DFT results

Within DFT-r2SCAN, substitutional Al on a threefold-coordinated Si site with three C neighbors near the 4H-SiC/SiO2 interface (polar faces) (0.8 Å into the 4H-SiC from interface 1, the Si face, (0001), of 4H-SiC against SiO2) (remark: one site in one model; shallow levels aren't counted) is found to have a stable charge state q for all Fermi levels in the 4H-SiC gap of 0.00 e.